DFT results

monoclinic niobium tungsten titanium oxide NbWTi2O8 (space group Cm) by PET-MAD-S 1.6 (machine-learned potential) → shear modulus (Hill average) 54.12 GPa, Young's modulus (Hill average) 145.9 GPa, highest zone-centre vibration of the computed cell 856.9 cm⁻¹, Poisson's ratio (Hill average) 0.348, longitudinal speed of sound in a polycrystal 6.458 km/s, transverse speed of sound in a polycrystal 3.117 km/s
tetragonal Al5Sb4Bi (space group I-4m2), neutral native bismuth interstitial, 50 atoms per supercell by vdW-DF-C09 → calculated gap between filled and empty levels 0.000 eV
tetragonal ordered Mg2Si0.5Ge0.5 (space group P4/mmm) by GGA-PBE → volume 22 Å³ per atom
monoclinic In3PAsSb (space group Cm) by WC (remark: doubtful: it includes the strain energy of another functional's geometry) → energy of formation -0.1 eV per atom
zinc-blende GaSb(110) (space group F-43m), thickness t = 8.8 Å by SCAN (remark: doubtful: it includes the strain energy of another functional's geometry) → surface energy 0.6 J/m²
trigonal strontium manganese arsenide SrMn2As2 (space group P-3m1), neutral arsenic-on-manganese antisite defect, -1.6% biaxial strain in the (0001) plane of the ordered structure, 30-atom supercell by rSCAN → density of states within about 0.4 eV of the Fermi level 0.159 states/eV per atom, spin polarisation near the Fermi level -31.88 %, net spin moment of the cell 3.609 μB, largest spin moment on one atom 4.011 μB
Sr2MgH6 (space group P-3m1), (10-10) surface, 18.7 Å film by GGA-PBE → ionization potential 2.8 eV
ZrNb2 (space group Fmmm), (010) surface, 19.7 Å film by revPBE → density of states at the Fermi level 1.549 states/eV per atom
A7 Sb, lead substitutional, 12.5% Pb doping, -1% biaxial strain in the (0001) plane by GGA-PBEsol → lattice constant a 4.281 Å, lattice constant c 11.30 Å, mean distance from the doped site to its 6 nearest neighbours 3.107 Å, change in volume per atom 1.139 %
monoclinic zirconium tin sulfide ZrSnS4 (space group P2/m), two-dimensional (2D) nanosheet, 4 monolayers by HSE → calculated smallest direct gap 1.662 eV
rhombohedral nickel sulfide Ni3S2(0001) (space group R32), thickness t = 7.0 Å by GGA-PBEsol → density of states within about 0.2 eV of the Fermi level 1.090 states/eV per atom
cubic ordered Ba0.75Ca0.25H2 (space group Pm-3m), neutral calcium-on-barium antisite defect, 48-atom supercell, referenced to the pure elements by SevenNet-0 (machine-learned potential) → defect formation energy 0.2 eV
Cd2MoWO8 (space group P2), neutral O vacancy (site 1 of 4), 24-atom cell by r²SCAN → mean outward shift of the defect site's first shell of neighbours -0.189 Å, largest shift of a host atom 0.759 Å
orthorhombic nickel indium antimonide Ni2InSb(100) (space group Pmn21), thickness t = 5.7 Å by GGA-PBE → surface energy 1.1 J/m²
monoclinic MnNiCl2Br2 (space group C2/m), two-dimensional (2D) nanosheet, 2 monolayers by LDA → electron affinity 5.9 eV
zinc-blende CdTe (space group F-43m), (110) surface, 11.4 Å film by LDA → surface energy 0.4 J/m²
corundum-type Ti2O3(0001) (space group R-3c), thickness t = 9.3 Å by r²SCAN → density of states within about 0.2 eV of the Fermi level 1.033 states/eV per atom
YSc2Al3N6 (space group P2/m) by GGA-PBE → mean electron mass 0.30 electron masses
ZnSe (space group Imm2), Cl substituting for Se, under -0.75% of biaxial strain in the (110) plane, 1 in 16 by GGA-PBEsol → lattice constant a 3.957 Å, lattice constant b 4.054 Å, lattice constant c 5.596 Å, mean distance from the doped site to its 4 nearest neighbours 2.560 Å, change in volume per atom 1.084 %
In5GaTe4Se2, sheet by GGA-PBE → electron affinity 3.9 eV
CsCl-type MgRh(110) (space group Pm-3m), thickness t = 8.8 Å by rVV10 → calculated band gap 0.0 eV
rhombohedral Pd-Ni compound PdNi (space group R-3m) by GGA-PBE → lattice constant a 2.691 Å, lattice constant c 25.55 Å, density 10.27 g/cm³, mean distance to the nearest neighbour 2.537 Å, shortest distance between two atoms 2.440 Å
tantalum nitride TaN, thin (11-20)-oriented layer, approximately 7 Å thick, with Nb on the outermost Ta sites by GGA-PBEsol → mean distance to the nearest neighbour 2.137 Å, height between the outermost atoms 5.686 Å, distance from a replaced site to the nearest atom of the rest of the film 2.055 Å
orthorhombic cobalt nickel boride CoNi3B2(110) (space group Fmm2), thickness t = 5.4 Å by GGA-PBE → net moment 0.1 μB per atom